According to r2SCAN+rVV10, the 8-formula-unit anatase TiO2 cell containing 1 Pb_Ti and 2 F_O (lowest-energy config. found, stress = 0, SG P-42m) (remark: not checked against measurements) has an effective coordination number of Pb of 6, a largest displacement of Pb from its ideal site of 0.00 Å, a largest displacement of O from its ideal site of 0.70 Å and a largest displacement of F from its ideal site of 0.90 Å.